crystal; space group; case; theory; remark; result
cubic Rh1 Si1; P2₁3; B20 structure, relaxed tension in the [110] direction; r2SCAN; -; "transverse strain (perpendicular to the load and to [001], at 11.1% tensile strain) -2.7 %; transverse strain (perpendicular to the load and to [001], at 11.5% tensile strain) -2.2 %; transverse strain (perpendicular to the load and to [001], at 12.5% tensile strain) -3.2 %; transverse strain (perpendicular to the load and to [001], at 12.8% tensile strain) -3.6 %; transverse strain (perpendicular to the load and to [001], at 13.1% tensile strain) -3.8 %; transverse strain (perpendicular to the load and to [001], at 13.8% tensile strain) -4.5 %"
cubic V; Im-3m; [111] tensile deformation with full transverse and shear relaxation; r2SCAN; -; "transverse strain (perpendicular to the load and to [1-10], at 7.5% tensile strain) -3.2 %; transverse strain (perpendicular to the load and to [1-10], at 10% tensile strain) -4.2 %; transverse strain (perpendicular to the load and to [1-10], at 12.5% tensile strain) -4.9 %; transverse strain (perpendicular to the load and to [1-10], at 15% tensile strain) -5.5 %; transverse strain (perpendicular to the load and to [1-10], at 17.5% tensile strain) -6.0 %; transverse strain (perpendicular to the load and to [1-10], at 20% tensile strain) -6.4 %"
tetragonal N1 Ti2; P4₂/mnm; anti-rutile-type structure, in tension along [001], other stresses relaxed; r2SCAN; -; "transverse strain (along [100], at 30% tensile strain) -5.7 %; transverse strain (along [100], at 32.5% tensile strain) -6.2 %; transverse strain (along [100], at 35% tensile strain) -6.6 %"
cubic Al2 Mg1 O4; Fd-3m; spinel, [110] tension, all other stress components relaxed; r2SCAN; -; transverse strain (along [001], at 15% tensile strain) -11.6 %
orthorhombic Rh2 Si1; Pnma; Co₂Si prototype, b < a < c setting, [001] tensile loading, other stresses relaxed to zero; r2SCAN; -; "transverse strain (perpendicular to the load and to [100], at 15% tensile strain) -5.5 %; transverse strain (perpendicular to the load and to [100], at 17.5% tensile strain) -6.5 %; transverse strain (perpendicular to the load and to [100], at 20% tensile strain) -7.5 %; transverse strain (perpendicular to the load and to [100], at 22.5% tensile strain) -8.4 %"
cubic Cu1 I1; F-43m; [100] tensile deformation with full transverse and shear relaxation; r2SCAN; -; "transverse strain (along [010], at 15% tensile strain) -5.2 %; transverse strain (along [010], at 17.5% tensile strain) -5.8 %; transverse strain (along [010], at 20% tensile strain) -6.4 %; transverse strain (along [010], at 22.5% tensile strain) -7.0 %; transverse strain (along [010], at 25% tensile strain) -7.5 %; transverse strain (along [010], at 27.5% tensile strain) -8.0 %"
cubic Ru; Fm-3m; compressed along the [110] axis, cell otherwise free to relax; r2SCAN; past the first instability in r2SCAN; "transverse strain (along [001], at 8% compressive strain) 4.2 %; transverse strain (along [001], at 10% compressive strain) 5.6 %; transverse strain (along [001], at 12% compressive strain) 7.0 %; transverse strain (along [001], at 14% compressive strain) 8.8 %; transverse strain (along [001], at 14.7% compressive strain) 10.2 %; transverse strain (along [001], at 15.4% compressive strain) 11.4 %"
cubic Be1 Te1; F-43m; [111] tensile deformation with full transverse and shear relaxation; r2SCAN; -; transverse strain (along [1-10], at 15% tensile strain) -1.3 %
NbAl3; I4/mmm; D022 structure, in compression along [100], other stresses relaxed; r2SCAN; -; "transverse strain (perpendicular to the load and to [010], at 0.8% compressive strain) 0.1 %; transverse strain (perpendicular to the load and to [010], at 2% compressive strain) 0.3 %; transverse strain (perpendicular to the load and to [010], at 4% compressive strain) 0.6 %; transverse strain (perpendicular to the load and to [010], at 6% compressive strain) 0.9 %; transverse strain (perpendicular to the load and to [010], at 8% compressive strain) 1.4 %; transverse strain (perpendicular to the load and to [010], at 10% compressive strain) 2.0 %"
SnS2; P-3m1; 1T polytype, in tension along [2-1-10], other stresses relaxed; r2SCAN+rVV10; -; transverse strain (perpendicular to the load and to [01-10], at 15% tensile strain) -5.3 %
W; Im-3m; ordered alloy formed by replacing 1 out of every 16 W atoms with Y, W₁₅Y cell in Pm-3m, no net charge, uniaxial-stress tension in [100], other stress components zero; r2SCAN; -; "transverse strain (along [010], at 15% tensile strain) -4.3 %; transverse strain (along [010], at 17.5% tensile strain) -5.1 %"
SiC; F-43m; in tension along [221], other stresses relaxed; r2SCAN; -; "transverse strain (along [1-10], at 1% tensile strain) 0.0 %; transverse strain (along [1-10], at 2.5% tensile strain) 0.1 %; transverse strain (along [1-10], at 5% tensile strain) 0.1 %; transverse strain (along [1-10], at 7.5% tensile strain) 0.2 %; transverse strain (along [1-10], at 10% tensile strain) 0.3 %; transverse strain (along [1-10], at 12.5% tensile strain) 0.4 %"
CoAl; Pm-3m; under a constant hydrostatic pressure of 4 GPa, in tension along [100], other stresses relaxed, stress and strain counted from the hydrostatic state; r2SCAN; run without spin, though a magnetic state lies lower at the highest stress; "transverse strain (perpendicular to the load and to [010], at 15% tensile strain) -4.3 %; transverse strain (perpendicular to the load and to [010], at 17.5% tensile strain) -5.1 %; transverse strain (perpendicular to the load and to [010], at 20% tensile strain) -5.8 %; transverse strain (perpendicular to the load and to [010], at 22.5% tensile strain) -6.5 %; transverse strain (perpendicular to the load and to [010], at 25% tensile strain) -7.1 %"
HfC; Fm-3m; in tension along [111], other stresses relaxed; r2SCAN; past the first instability in r2SCAN; "transverse strain (perpendicular to the load and to [1-10], at 32.5% tensile strain) -4.0 %; transverse strain (perpendicular to the load and to [1-10], at 35% tensile strain) -4.3 %; transverse strain (perpendicular to the load and to [1-10], at 37.5% tensile strain) -4.7 %; transverse strain (perpendicular to the load and to [1-10], at 40% tensile strain) -5.1 %"
tetragonal Al1 Ti1; P4/mmm; L10 phase, relaxed tension in the [100] direction; r2SCAN; run without spin, though a magnetic state lies lower at the highest stress; "transverse strain (along [010], at 1% tensile strain) -0.3 %; transverse strain (along [010], at 2.5% tensile strain) -0.8 %; transverse strain (along [010], at 5% tensile strain) -1.5 %; transverse strain (along [010], at 7.5% tensile strain) -2.3 %; transverse strain (along [010], at 10% tensile strain) -2.0 %; transverse strain (along [010], at 12.5% tensile strain) -1.4 %"
cubic Nb; Im-3m; [111] tensile deformation with full transverse and shear relaxation; r2SCAN; -; "transverse strain (perpendicular to the load and to [1-10], at 25% tensile strain) -6.8 %; transverse strain (perpendicular to the load and to [1-10], at 27.5% tensile strain) -7.2 %"
cubic Pt; Fm-3m; [111] tensile deformation with full transverse and shear relaxation; r2SCAN; "a lower, probably false magnetic state was set aside; past the first instability in r2SCAN"; "transverse strain (along [1-10], at 20% tensile strain) -4.2 %; transverse strain (along [1-10], at 22.5% tensile strain) -4.4 %; transverse strain (along [1-10], at 25% tensile strain) -4.6 %; transverse strain (along [1-10], at 27.5% tensile strain) -4.8 %; transverse strain (along [1-10], at 30% tensile strain) -5.0 %"
cubic Al3 Sc1; Pm-3m; L1_2 structure, at 8 GPa hydrostatic pressure, uniaxial tension along [111], other stresses relaxed, stress and strain measured from the pressurized state; r2SCAN; -; "transverse strain (along [1-10], at 30% tensile strain) -2.2 %; transverse strain (along [1-10], at 32.5% tensile strain) -2.3 %; transverse strain (along [1-10], at 35% tensile strain) -2.3 %"
cubic Al2 Pt1; Fm-3m; fluorite lattice, pulled along [221], free to deform laterally and in shear; r2SCAN; -; "transverse strain (perpendicular to the load and to [1-10], at 1% tensile strain) -0.4 %; transverse strain (perpendicular to the load and to [1-10], at 2.5% tensile strain) -1.0 %; transverse strain (perpendicular to the load and to [1-10], at 5% tensile strain) -2.0 %; transverse strain (perpendicular to the load and to [1-10], at 7.5% tensile strain) -3.1 %; transverse strain (perpendicular to the load and to [1-10], at 10% tensile strain) -5.1 %"
tetragonal Al3 V1; I4/mmm; D0₂₂, uniaxial tension along [100], other stresses relaxed; r2SCAN; run without spin, though a magnetic state lies lower at the highest stress; "transverse strain (perpendicular to the load and to [010], at 1% tensile strain) -0.1 %; transverse strain (perpendicular to the load and to [010], at 2.5% tensile strain) -0.2 %; transverse strain (perpendicular to the load and to [010], at 5% tensile strain) -0.3 %; transverse strain (perpendicular to the load and to [010], at 7.5% tensile strain) -0.3 %; transverse strain (perpendicular to the load and to [010], at 10% tensile strain) -0.2 %; transverse strain (perpendicular to the load and to [010], at 12.5% tensile strain) 0.2 %"
cubic Cd1 Se1; F-43m; [111] tensile deformation with full transverse and shear relaxation; r2SCAN; -; "transverse strain (along [1-10], at 15% tensile strain) -3.3 %; transverse strain (along [1-10], at 16.4% tensile strain) -3.3 %; transverse strain (along [1-10], at 17.5% tensile strain) -3.3 %; transverse strain (along [1-10], at 18.1% tensile strain) -3.1 %; transverse strain (along [1-10], at 18.8% tensile strain) -3.0 %; transverse strain (along [1-10], at 20% tensile strain) -2.6 %"
tetragonal F2 Mg1; P4₂/mnm; rutile-type, [001] uniaxial tension, all other stress components relaxed; r2SCAN; past the first instability in r2SCAN; "transverse strain (perpendicular to the load and to [100], at 20% tensile strain) -4.4 %; transverse strain (perpendicular to the load and to [100], at 22.5% tensile strain) -4.8 %; transverse strain (perpendicular to the load and to [100], at 25% tensile strain) -5.1 %; transverse strain (perpendicular to the load and to [100], at 27.5% tensile strain) -5.4 %; transverse strain (perpendicular to the load and to [100], at 30% tensile strain) -5.7 %; transverse strain (perpendicular to the load and to [100], at 32.5% tensile strain) -5.9 %"
Mo; Im-3m; ordered alloy with Li on 1 of 16 Mo sites, neutral Mo15Li cell of symmetry Pm-3m, in tension along [100], other stresses relaxed; r2SCAN; -; "transverse strain (perpendicular to the load and to [010], at 13.9% tensile strain) -3.8 %; transverse strain (perpendicular to the load and to [010], at 15% tensile strain) -4.2 %; transverse strain (perpendicular to the load and to [010], at 16.2% tensile strain) -4.7 %; transverse strain (perpendicular to the load and to [010], at 17.5% tensile strain) -5.3 %"
hexagonal Mo1 P1; P-6m2; WC-type phase, stretched in the [0001] direction under uniaxial stress conditions; r2SCAN; past the first instability in r2SCAN; "transverse strain (along [2-1-10], at 32.5% tensile strain) -10.4 %; transverse strain (along [2-1-10], at 35% tensile strain) -10.9 %; transverse strain (along [2-1-10], at 37.5% tensile strain) -11.5 %; transverse strain (along [2-1-10], at 40% tensile strain) -12.1 %; transverse strain (along [2-1-10], at 42.5% tensile strain) -12.6 %"
cubic Al1 Ni1; Pm-3m; [221] tensile deformation with full transverse and shear relaxation; r2SCAN; past the first instability in r2SCAN; "transverse strain (perpendicular to the load and to [1-10], at 10% tensile strain) -4.2 %; transverse strain (perpendicular to the load and to [1-10], at 12.5% tensile strain) -5.0 %; transverse strain (perpendicular to the load and to [1-10], at 15% tensile strain) -5.9 %; transverse strain (perpendicular to the load and to [1-10], at 17.5% tensile strain) -6.8 %; transverse strain (perpendicular to the load and to [1-10], at 20% tensile strain) -7.6 %; transverse strain (perpendicular to the load and to [1-10], at 22.5% tensile strain) -8.5 %"
cubic Cu1 Zn1; Pm-3m; [111] tensile deformation with full transverse and shear relaxation; r2SCAN; -; "transverse strain (along [1-10], at 1% tensile strain) -0.2 %; transverse strain (along [1-10], at 2.5% tensile strain) -0.5 %"
cubic F2 Sr1; Fm-3m; fluorite lattice, pulled along [100], free to deform laterally and in shear; r2SCAN; past the first instability in r2SCAN; "transverse strain (perpendicular to the load and to [010], at 17.5% tensile strain) -3.5 %; transverse strain (perpendicular to the load and to [010], at 20% tensile strain) -3.8 %; transverse strain (perpendicular to the load and to [010], at 22.5% tensile strain) -4.0 %; transverse strain (perpendicular to the load and to [010], at 25% tensile strain) -4.0 %; transverse strain (perpendicular to the load and to [010], at 27.5% tensile strain) -4.1 %; transverse strain (perpendicular to the load and to [010], at 30% tensile strain) -4.1 %"
cubic Hf1 N1; Fm-3m; [111] tensile deformation with full transverse and shear relaxation; r2SCAN; past the first instability in r2SCAN; "transverse strain (perpendicular to the load and to [1-10], at 20% tensile strain) -3.9 %; transverse strain (perpendicular to the load and to [1-10], at 22.5% tensile strain) -4.0 %; transverse strain (perpendicular to the load and to [1-10], at 25% tensile strain) -4.1 %; transverse strain (perpendicular to the load and to [1-10], at 27.5% tensile strain) -4.2 %; transverse strain (perpendicular to the load and to [1-10], at 30% tensile strain) -4.2 %; transverse strain (perpendicular to the load and to [1-10], at 32.5% tensile strain) -4.2 %"
hexagonal Co; P6₃/mmc; pulled along [0001] under a steady isostatic pressure of 4 GPa, otherwise free to deform, stress and strain zeroed after pressurization; PBEsol; past the first instability in PBEsol; "transverse strain (perpendicular to the load and to [2-1-10], at 27.5% tensile strain) -3.4 %; transverse strain (perpendicular to the load and to [2-1-10], at 30% tensile strain) -3.6 %; transverse strain (perpendicular to the load and to [2-1-10], at 32.5% tensile strain) -3.8 %; transverse strain (perpendicular to the load and to [2-1-10], at 35% tensile strain) -3.8 %"
cubic Ru1 Si1; Pm-3m; [210] tensile deformation with full transverse and shear relaxation; r2SCAN; past the first instability in r2SCAN; "transverse strain (along [001], at 21.2% tensile strain) -2.3 %; transverse strain (along [001], at 22.5% tensile strain) -3.0 %"
cubic Al1 Fe1; Pm-3m; [110] tensile deformation with full transverse and shear relaxation; r2SCAN; "a lower, probably false magnetic state was set aside; run without spin, though a magnetic state lies lower at the highest stress"; "transverse strain (perpendicular to the load and to [001], at 1% tensile strain) 0.0 %; transverse strain (perpendicular to the load and to [001], at 2.5% tensile strain) 0.1 %; transverse strain (perpendicular to the load and to [001], at 5% tensile strain) 0.2 %"
ZrN; Fm-3m; in compression along [100], other stresses relaxed; r2SCAN; past the first instability in r2SCAN; "transverse strain (perpendicular to the load and to [010], at 14% compressive strain) 3.2 %; transverse strain (perpendicular to the load and to [010], at 16% compressive strain) 3.9 %; transverse strain (perpendicular to the load and to [010], at 18% compressive strain) 4.8 %; transverse strain (perpendicular to the load and to [010], at 20% compressive strain) 5.8 %; transverse strain (perpendicular to the load and to [010], at 22% compressive strain) 7.2 %; transverse strain (perpendicular to the load and to [010], at 23% compressive strain) 9.0 %"